EAM (force field) gives Fe₇Co₅Ni₂ (P2/m, no. 10) (uniaxially strained by +2% along [001]) an energy relative to the unstrained cell of 1.034 meV/atom and a uniaxial stress, positive in tension of 1.467 GPa. PET-OMat-S+D3(BJ) (machine-learned potential) gives demicheleite-(Br) (bismuth sulfobromide) (uniaxially strained by +1.2% along [010]) an energy relative to the unstrained cell of 0.574 meV/atom and a uniaxial stress, positive in tension of 0.542 GPa. MEAM (force field) predicts that MnFeNi (Cm, no. 8) (uniaxial [010] strain of +1.5%, laterally clamped) has an energy relative to the unstrained cell of 2.045 meV/atom and a uniaxial stress, positive in tension of 3.637 GPa. PET-OMat-S (machine-learned potential) predicts that MgMnSeTe (Pm) (+1% uniaxial strain along [001]) has an energy relative to the unstrained cell of 0.524 meV/atom and a uniaxial stress, positive in tension of 0.702 GPa. PBEsol gives CuGaSTe (R3m, no. 160) (uniaxially strained by +2% along [0001]) an energy relative to the unstrained cell of 2.692 meV/atom and a uniaxial stress, positive in tension of 1.942 GPa. PBE gives hcp Mg (P63/mmc) (-2% biaxial strain in the (0001) plane) (remark: doubtful) an energy relative to the unstrained cell of 5.002 meV/atom. CHGNet 0.3.0 (machine-learned potential) gives In3AlP2As2 (Cm) (+3% biaxial strain in the (100) plane) an energy relative to the unstrained cell of 6.476 meV/atom and a mean in-plane stress, positive in tension of 1.411 GPa. MACE-MPA-0 (machine-learned potential) gives TiMoCo₄ (F4̄3m, no. 216) (uniaxial [111] strain of +1.5%, laterally clamped) an energy relative to the unstrained cell of 2.101 meV/atom and a uniaxial stress, positive in tension of 3.511 GPa. SevenNet-l3i5 (machine-learned potential) predicts that Lu2Si2O7 (C2/m) (+1% biaxial strain in the (001) plane) has an energy relative to the unstrained cell of 1.726 meV/atom and a mean in-plane stress, positive in tension of 2.148 GPa. LDA predicts that TiMoS₄ (P6̄m2, no. 187) (uniaxially strained by -0.75% along [11̄00]) has an energy relative to the unstrained cell of 0.511 meV/atom and a uniaxial stress, positive in tension of -1.383 GPa. PET-OMat-S (machine-learned potential) gives monoclinic CoGe (C2/m) (-0.8% biaxial strain in the (001) plane) an energy relative to the unstrained cell of 1.457 meV/atom and a mean in-plane stress, positive in tension of -2.253 GPa. PET-MAD-S 1.6 (machine-learned potential) predicts that Ga₂AlN₃ (P6₃mc, no. 186) (+2.25% shear, axes [0001] and [112̄0]) has an energy relative to the unstrained cell of 1.776 meV/atom and a shear stress of 2.264 GPa. MACE-MPA-0+D3(BJ) (machine-learned potential) predicts that GeSiN₂O (Cc, no. 9) (uniaxially strained by +2% along [010]) has an energy relative to the unstrained cell of 2.509 meV/atom and a uniaxial stress, positive in tension of 3.117 GPa. PBE predicts that Mg₃ZnO₄ (P4/mmm, no. 123) (uniaxially strained by -3.6% along [001]) has an energy relative to the unstrained cell of 9.392 meV/atom and a uniaxial stress, positive in tension of -8.901 GPa. PET-OMAD-S (machine-learned potential) predicts that Ga2Al2PAs3 (P-4m2) (+0.5% biaxial strain in the (001) plane) has an energy relative to the unstrained cell of 0.354 meV/atom and a mean in-plane stress, positive in tension of 0.509 GPa. SevenNet-0 (machine-learned potential) gives zinc sulphide (P3m1, no. 156) (uniaxially strained by -1.2% along [0001]) an energy relative to the unstrained cell of 0.952 meV/atom and a uniaxial stress, positive in tension of -1.243 GPa. non-SCC DFTB (tight binding) predicts that silica (Ima2, no. 46) (biaxial ε∥ = +1.5%, (001) plane) has an energy relative to the unstrained cell of 3.270 meV/atom and a mean in-plane stress, positive in tension of 2.074 GPa. MACE-MPA-0 (machine-learned potential) predicts that TiTaO₄ (P4̄2₁m, no. 113) (biaxial ε∥ = -1.5%, (001) plane) has an energy relative to the unstrained cell of 4.659 meV/atom and a mean in-plane stress, positive in tension of -4.395 GPa. PBEsol predicts that CoNiGeSi (Pmc2₁, no. 26) (uniaxial [001] strain of -3%, laterally clamped) (remark: doubtful) has an energy relative to the unstrained cell of 11.19 meV/atom. PET-OMAD-S (machine-learned potential) gives SnPbGe₂ (Pmm2, no. 25) (ε_biax = -2.4% in the (100) plane, all other strains zero) an energy relative to the unstrained cell of 11.47 meV/atom and a mean in-plane stress, positive in tension of -2.698 GPa. PET-OMAD-S (machine-learned potential) predicts that Ga₂AlSb₃ (P3m1, no. 156) (biaxial ε∥ = +1.6%, (0001) plane) has an energy relative to the unstrained cell of 4.822 meV/atom and a mean in-plane stress, positive in tension of 1.667 GPa. WC gives Mn3Se2 (P4mm) (+2.25% shear strain between [100] and [001]) (remark: doubtful) an energy relative to the unstrained cell of 0.664 meV/atom and a shear stress of 0.583 GPa. PBE gives rhombohedral BTO (R3m, no. 160) (biaxial ε∥ = +3%, (0001) plane) an energy relative to the unstrained cell of 18.66 meV/atom and a mean in-plane stress, positive in tension of 6.680 GPa. r2SCAN gives Nb₄As₃P (C2, no. 5) (biaxial ε∥ = +1.6%, (010) plane) an energy relative to the unstrained cell of 8.930 meV/atom and a mean in-plane stress, positive in tension of 5.305 GPa. PET-OMat-S (machine-learned potential) gives pyrochlore yttrium hafnate (uniaxially strained by +0.5% along [110]) an energy relative to the unstrained cell of 0.252 meV/atom and a uniaxial stress, positive in tension of 1.215 GPa. PET-OMAD-S (machine-learned potential) predicts that SnGeO₄ (Pmn2₁, no. 31) (uniaxial [100] strain of +2%, laterally clamped) has an energy relative to the unstrained cell of 5.315 meV/atom and a uniaxial stress, positive in tension of 7.722 GPa. GFN1-xTB (tight binding) predicts that 4H-silicon carbide (biaxial ε∥ = -4.5%, (0001) plane) has an energy relative to the unstrained cell of 75.87 meV/atom and a mean in-plane stress, positive in tension of -25.45 GPa. MACE-MPA-0 (machine-learned potential) gives SrPbTi2O6 (P4/mmm) (-0.5% biaxial strain in the (001) plane) an energy relative to the unstrained cell of 0.638 meV/atom and a mean in-plane stress, positive in tension of -1.668 GPa. PBE gives barium monogermanide (Cmcm, no. 63) (uniaxially strained by -1% along [001]) (remark: doubtful: it includes the strain energy of another functional's geometry) an energy relative to the unstrained cell of 3.183 meV/atom. GFN1-xTB (tight binding) predicts that RuCo2NiSi8 (C2/m) (+1% biaxial strain in the (010) plane) has an energy relative to the unstrained cell of 1.369 meV/atom and a mean in-plane stress, positive in tension of 1.398 GPa. PBEsol predicts that TiO2 (P3121) (+3.6% biaxial strain in the (0001) plane, other dimensions held) has an energy relative to the unstrained cell of 24.32 meV/atom and a mean in-plane stress, positive in tension of 5.579 GPa. PET-OMat-S (machine-learned potential) gives Sm2YCdZn4 (R-3m) (-1% uniaxial strain along [0001]) an energy relative to the unstrained cell of 0.566 meV/atom and a uniaxial stress, positive in tension of -0.844 GPa.